compound	space group	case	theory	surface energy per unit area [J/m2]
alpha-BeSO₄	-	(112) slab	r2SCAN	0.61
Dy-Ni-Al compound DyNiAl	P-62m	(10-10) slab, treated as non-magnetic	r2SCAN	1.57